The reaction O-H* + MoCl5 → O-MoCl4* + HCl at a full inhibitor layer of 1,3-dimethylimidazol-2-ylidene (bound by IMe + H* → C5H9N2*; 0.7 per nm²) on amorphous SiO2 with 4.1 OH per nm² (1.45 nm² cell) was studied in r2SCAN+rVV10 (remark: not checked against measurements; one patch of a glass that a learned potential made; the slab has a lower form), where its apparent activation energy relative to the separated reactants equals -0.20 eV, its activation energy E$_a$ referenced to the adsorbed state equals 2.00 eV, its transition-state destabilization by the inhibitor (positive if raised), inhibited minus uninhibited surface at their respective best sites equals 0.21 eV, its E(adsorbed products) − E(separated reactants) equals -0.38 eV and its ΔE, separated reactants → separated products equals -0.44 eV.
Within ωB97X-D3(BJ), gaseous AlCl3(NHMe2)⁺ (doublet, in loosely held pieces, cation of: trichloro(dimethylamine)aluminium) is found to have a zero-point energy correction of 2.621 eV.
Within B2GP-PLYP-D3(BJ)//ωB97X-D3(BJ), the dipolar dissociation (DD) channel e⁻ + SiF(NCO) → F⁻ + [Si(NCO)]⁺ + e⁻ (gas phase) (remark: not checked against measurements) is found to have a thermodynamic threshold energy at 0 K of 9.79 eV.
Within rev-vdW-DF2, the band of the bend of OH bonded to two Zr (the higher in wavenumber of 2 such; 2 modes per cell) at the reacting site after the step O-H* + HfCl4 → O-HfCl3* + HCl on hydroxylated m-ZrO$_2$(-111) with 4.5 bridging OH/nm² (1.3 nm² cell) (remark: not checked against measurements; the product may have lower forms) is found to have an integrated IR absorption intensity per cell, polarised along the surface normal of 3.8 km/mol.